DFT results

When SnHfSiO6 in P2 is calculated with LDA, the shortest distance from O to its first shell of neighbours is 1.618 Å and the longest distance from O to its first shell of neighbours is 1.918 Å. When Zn2As2O7 in C2/m is calculated with r²SCAN, the shortest distance from O to its first shell of neighbours is 1.684 Å and the longest distance from O to its first shell of neighbours is 1.717 Å. When Ba3ZrTi2O9 in P4mm is calculated with r²SCAN (remark: doubtful), the shortest distance from O to its first shell of neighbours is 1.888 Å and the longest distance from O to its first shell of neighbours is 2.089 Å. We ran r²SCAN on HfZrTiSiO8 in P2 and found that its shortest distance from O to its first shell of neighbours is 1.794 Å and its longest distance from O to its first shell of neighbours is 2.362 Å. We ran GGA-PBEsol on Nb3WO8 in C2/m and found that its shortest distance from O to its first shell of neighbours is 1.964 Å and its longest distance from O to its first shell of neighbours is 2.076 Å. When ordered CuIn0.5Al0.5O2 in C2/m is calculated with GGA-PBEsol, the shortest distance from O to its first shell of neighbours is 1.837 Å and the longest distance from O to its first shell of neighbours is 2.183 Å. We ran r²SCAN+D3(BJ) on AgNO2 in Imm2 (remark: doubtful) and found that its shortest distance from O to its first shell of neighbours is 1.251 Å and its longest distance from O to its first shell of neighbours is 1.251 Å. We ran GGA-PBEsol on SnSi3O8 in C2/m and found that its shortest distance from O to its first shell of neighbours is 1.764 Å and its longest distance from O to its first shell of neighbours is 2.006 Å.